Calculated properties

defect complex of an indium vacancy and an added hydrogen atom near the a-HfO2/a-In2O3 heterointerface, 3.0 Å from interface 1 on the amorphous In2O3 side | HISS (remark: one site in one model; a metastable level in HSE06; includes a wider rearrangement of the stack; a broken-symmetry spin state; its depth differs with its charge; the same calculation in HSE06 missed its lab check) | (+4/+3) charge transition level above the VBM of amorphous In2O3 1.76 eV | (+3/+2) charge transition level above the VBM of amorphous In2O3 1.34 eV